NbRuSi (niobium ruthenium silicide) (space group P4/nmm, tetragonal), with the lattice vectors of NbCoSi by PBEsol -> ρab (phonon-limited, 300 K) 17.80 uOhm cm, ρph(300 K) along c 62.22 uOhm cm, EPC constant λ 0.481, electron mean free path at 300 K 4.766 nm
PdCu6Ge (palladium copper germanide) (space group P-6m2, hexagonal) by r²SCAN -> ρab (phonon-limited, 300 K) 9.887 uOhm cm, ρph(300 K) along c 7.169 uOhm cm, EPC constant λ 0.236, electron mean free path at 300 K 14.76 nm